Crystal; Symmetry; Method; Volume [Å³/atom]
Sr2As2O2Te2Se; C2/m; MACE-MPA-0 (machine-learned potential); 24.9